DFT results

compound & symmetry & system & functional & remark & result & observed \\
\hline
BaCrS2 & P4/nmm & (100) surface, 9.1 Å film & HSE & doubtful & calculated band gap 0.71 eV & - \\
KNbO3 (potassium niobium oxide) & P4mm, #99 & - & r²SCAN & - & lattice constant a 3.976 Å; lattice constant c 4.107 Å & a = 3.997, c = 4.063 Å (tetragonal) \\
Cs2KI3 (cesium potassium iodide) & P-3m1, #164 & (11-20) facet, 10.5 Å film & HSE & - & ionization energy 5.89 eV & - \\
In5GaAs5Sb & Cm, #8 & As_{i}[0] defect, 36-atom cell, from the pure elements & HSE & doubtful: it includes the strain energy of another functional's geometry & defect formation energy 2.66 eV & - \\
GaAl3P2Sb2 & Cm, #8 & Sn_{Sb} defect (site 2 of 2), 1 in 12 & r²SCAN & - & calculated gap between filled and empty levels 0.000 eV & - \\
intermetallic LiSrBi & Pnma, #62 & (100) facet, 8.1 Å film & HSEsol & doubtful: the cells may differ in a second way, such as a distortion that only some of them made, so their differences needn't come from the stated change & calculated band gap 0.87 eV & - \\
Na2MoCl2F4 & C2/m & - & r²SCAN & - & mean distance from F to its nearest neighbour 1.944 Å; mean distance from Cl to its nearest neighbour 2.399 Å & - \\
Na3Ba2SrAsSb2 & Amm2 & - & WC & - & mean electron mass 0.15 m_e & - \\